{"formula": "amorphous SiO2 with 4.1 Si-CH3 per nm²", "case": "etch step (*O)3Si(CH3) + HF(g) + HF(g) → (*O)2SiF(CH3) + *OH + HF(g) (HF breaking the Si-O back bond, with a second HF as the proton's relay), at the Si that starts bonded to O at 1.61, O at 1.64, O at 1.66 and C at 1.84 Å, whose 1.66 Å bond breaks, 1.45 nm² cell", "xc": "r2SCAN+rVV10", "remark": "one patch of a glass that a learned potential made; one site of one small amorphous model", "lower limit of the transition-state imaginary vibrational frequency [1/cm]": 352}
{"formula": "the aqueous cleavage of the Ge-Ge bond of GeH(GeH3)(SiH3)-GeH3 (a cluster model of SiGe) by F⁻", "case": "3 further explicit waters, etchant at 1 mol/L, direct path with no adduct", "xc": "ωB97M-V/SMD//B3LYP-D4", "remark": "this method missed its lab check; no saddle was found, so a constrained structure stands in for it", "free energy ΔG at 25 °C of the first activated complex, in which Ge-F forms as Ge-Ge breaks, taking the separated reactants as zero [kJ mol⁻¹]": 147.5}
{"formula": "Be", "sg": "P6_3/mmc", "case": "(10-12) CTB", "xc": "r2SCAN meta-GGA", "remark": "not checked against measurements", "fault energy per unit area [mJ/m²]": 718}
{"formula": "gas-phase dissociation AlMe(OtBu) → Al(OtBu) + CH3", "xc": "ωB97M-V//ωB97X-D3(BJ)", "remark": "not checked against measurements", "ΔE_diss(0 K) [eV]": 1.24}
{"formula": "wurtzite ZnO", "case": "Pd interstitial", "xc": "HSE06 hybrid DFT", "remark": "a lower state may be missing; this method missed its lab check on levels", "zero-phonon line for electron capture in charge state +2 [eV]": 1.66, "Franck–Condon shift for electron capture at charge +2 [eV]": 1.48, "mean phonon energy ħω for electron capture at q = +2 [meV]": 44, "classical CC-diagram barrier to nonradiative electron trapping by a defect of charge +2 [eV]": 0.01}
{"formula": "dissociation of adsorbed WI3 into WI2* and I* on Si-terminated t-WSi2(112) (tetragonal)", "xc": "optB88-vdW//rev-vdW-DF2", "remark": "the same calculation in rev-vdW-DF2 missed its lab check", "forward activation barrier from the adsorbed reactant [eV]": 0.05}
{"formula": "amorphous In-Ga-Zn oxide (In:Ga:Zn = 2:1:2)", "case": "In atom (neighbours O at 2.11, 2.16, 2.16, 2.33 and 2.37 Å; H at 1.81 Å; nearest metal Zn at 3.00 Å; 1.81 Å from the defect) at interstitial H (charge -1; as H on metal; nearest metals In at 1.8 Å, In at 2.0 Å, In at 3.0 Å, Ga at 3.0 Å and Zn at 3.2 Å)", "xc": "LAK ΔSCF on r2SCAN geometries", "remark": "not checked against measurements; a learned potential made the glass; usually not the lowest form at this charge; without the cell's charged background, about 0.2 eV higher per unit of positive charge", "In 3d BE shift vs. mean In BE of the defect-free film [eV]": -0.16}
{"formula": "h-BN", "case": "Bi substitutional on B", "xc": "r2SCAN+rVV10", "Q_Bader(Bi), q = +1 [e]": 1.66, "Q_Bader(Bi), q = 0 [e]": 1.61, "Q_Bader(Bi), q = -2 [e]": 0.83}
{"formula": "Cu2O(100) with 5.6 bridging OH per nm² (a model of copper's native oxide)", "case": "reaction O-H* + Hf(OtBu)4 → O-Hf(OtBu)3* + tBuOH (Hf(OtBu)4 = tetrakis(tert-butoxo)hafnium), 1.43 nm² cell", "xc": "r2SCAN+rVV10", "remark": "this method missed its lab check on barriers; crowded by its periodic images", "transition-state energy relative to the separated reactants [eV]": -1.09}
{"formula": "unsupported 8-cation-layer HfO2 (110) slab cleaved from the monoclinic P21/c phase", "case": "with 3 × (O replaced by NH) on each face per 38 Å² cell", "xc": "r2SCAN+rVV10", "remark": "not checked against measurements", "mean bond length in cation plane 1 from each surface, averaged over both sides [angstrom]": 2.085, "mean bond length in cation plane 2 from each surface, averaged over both sides [angstrom]": 2.153, "mean bond length in cation plane 3 from each surface, averaged over both sides [angstrom]": 2.130, "mean bond length in cation plane 4 from each surface, averaged over both sides [angstrom]": 2.126}
{"formula": "CO adsorbed on Si-terminated tetragonal MoSi2(112) precovered with 12.1 O per nm²", "case": "1.24 nm² cell", "xc": "rev-vdW-DF2", "remark": "the surface itself rearranges; the layer has a lower arrangement that the search missed; may include a further rebuilding of the surface", "Bader charge on the adsorbate (net) [e]": -0.37, "Δφ on adsorption [eV]": 0.12, "maximum harmonic vibrational wavenumber of the adsorbate [1/cm]": 1925}
{"formula": "diamond cubic Si", "sg": "Fd-3m", "case": "Sb on Si's site next to interstitial N, charge +1, spin 1/2, about Cs symmetry, nucleus: Si with 4 Si at 2.34 to 2.36 Å, 5.7 Å from the atom with the most spin, mean of 2 alike", "xc": "HSE06 hybrid DFT", "remark": "sensitive to the k-mesh; the isotropic part lacks core polarization", "²⁹Si a_iso [MHz]": -11.6, "²⁹Si anisotropic hyperfine parameter b (with A∥ = a + 2b) [MHz]": -1.21}
{"formula": "gaseous tetrachlorooxomolybdenum (MoOCl4)", "case": "O atom (bonded to Mo), isolated molecule", "xc": "r2SCAN on r2SCAN+rVV10 geometries", "O Bader charge (ground state) [e]": -0.65, "Bader charge on O in the core-hole state, including the charge of the hole [e]": -0.44}
{"formula": "zinc-blende GaSb", "sg": "F-43m", "case": "La on Ga's site", "xc": "r2SCAN+rVV10 with HSE06 band edges", "remark": "a charge may not be stable", "most positive thermodynamically stable charge state [e]": 2, "lowest stable charge state [e]": 0.00}
{"formula": "Ti-doped orthorhombic Pbcn HfO2 with 6.25% of cation sites doped", "case": "clamped to the polar phase's (111) plane at +2% biaxial strain, in its own lowest orientation, one quasi-random Hf30Ti2O64 cell", "xc": "DFT (PBEsol)", "remark": "not checked against measurements", "shortest lattice parameter of the pseudocubic cell [angstrom]": 4.973, "bpc (apc ≤ bpc ≤ cpc) [angstrom]": 5.149, "max(apc, bpc, cpc) [angstrom]": 5.533}
{"formula": "amorphous phase of In-Ga-Zn-O with 1:3:6 cation stoichiometry", "case": "Ga atom (bonded to 4 O at 1.79 to 1.91 Å), defect-free, quenched sample 4", "xc": "r2SCAN meta-GGA", "remark": "such values missed their lab check; a learned potential made the glass", "⁷¹Ga quadrupole coupling C_Q (eQV_zz/h) [MHz]": -18.1, "EFG asymmetry parameter η": 0.21}